Computed values

Cd<sub>3</sub>Hg<sub>2</sub>Te<sub>5</sub>(100) slab (I-4m2), film thickness 6.9 Å | PBE+D4 | electron affinity χ: 3.69 eV
reidite (ZrSiO<sub>4</sub>), (001)-oriented surface, film thickness 13.1 Å | HSE06@PBE | electron affinity χ: 2.45 eV
InAlAsSb(11-20) slab (R3m), film thickness 4.3 Å | DFT (PBE) | electron affinity χ: 3.65 eV
corundum-type In<sub>2</sub>O<sub>3</sub>(0001) slab (R-3c), film thickness 4.9 Å | DFT-LDA | electron affinity χ: 4.68 eV [expt.: In2O3 (Ia-3): electron affinity 4.5 eV]
Cu<sub>2</sub>O(111) slab (Pn-3m), film thickness 9.8 Å | HSEsol | electron affinity χ: 3.93 eV [expt.: Cu2O (cuprite, Pn-3m): electron affinity 3.1 eV (300 K, approximate)]
Pb2TeS (P4/mmm), (110) surface, 6.3 Å film | HSE06@PBE | electron affinity χ: 3.44 eV
GaTe, neutral tellurium on the gallium site (site 3 of 3) in a sheet, 36-atom host supercell | HSE03 (remark: doubtful) | electron affinity χ: 4.28 eV
Zn<sub>3</sub>S<sub>2</sub>Se(010) slab (Imm2), film thickness 5.8 Å | optB88-vdW | electron affinity χ: 3.87 eV
1T-PtSe2 (P-3m1), sheet, 2 layers | PBE+D3(BJ) | electron affinity χ: 4.58 eV
Zr2TeSSe2, freestanding sheet | r2SCAN+rVV10 (remark: doubtful: the step to a band edge, which was taken from another method's bands, may not hold here) | electron affinity χ: 5.18 eV
Sb<sub>2</sub>Te<sub>3</sub> (Pnma), free-standing 2D crystal, 1L | DFT-LDA | electron affinity χ: 4.32 eV
GaS (R-3m), free-standing 2D crystal, 2L | PBEsol+D3(BJ) | electron affinity χ: 3.89 eV
alpha-Al2O3 (R-3c), (0001) surface, 6.5 Å film | HSE06@PBE | electron affinity χ: 1.55 eV [expt.: Al2O3 (amorphous): electron affinity 3 eV]
Si(111) slab, H-passivated thin film, t = 9.4 Å | DFT (PBE) | electron affinity χ: 3.67 eV
PbCdSSe(11-20) slab (R3m), film thickness 8.1 Å | DFT (PBEsol) | electron affinity χ: 3.33 eV
α-PbO2-type GeO2 (Pbcn), (100) surface, 6.5 Å film | HSE06@PBE | electron affinity χ: 6.03 eV
CsCl-type CsH(110) slab, film thickness 5.4 Å | DFT (PBEsol) | electron affinity χ: 0.67 eV
Al<sub>2</sub>PAs(010) slab (Cm), film thickness 11.9 Å | DFT (PBEsol) | electron affinity χ: 4.47 eV
CdZnTe2 (Cm), (010) surface, 6.6 Å film | DFT (PBE) | electron affinity χ: 3.55 eV
Ge4SeS3, sheet | DFT (PBE) | electron affinity χ: 3.34 eV
γ-GaSe, free-standing 2D crystal, 4L | r2SCAN+rVV10 (remark: doubtful) | electron affinity χ: 3.99 eV [expt.: GaSe (phase not stated): electron affinity 3.35 eV]
α-Bi<sub>2</sub>O<sub>3</sub>(010) slab, film thickness 8.1 Å | DFT (PBEsol) | electron affinity χ: 2.75 eV
Hf<sub>3</sub>Se<sub>5</sub>S, free-standing 2D crystal | DFT-LDA | electron affinity χ: 5.24 eV
GaAl2PAs2 (P3m1), (11-20) surface, 4.0 Å film | HSE06@PBE | electron affinity χ: 3.42 eV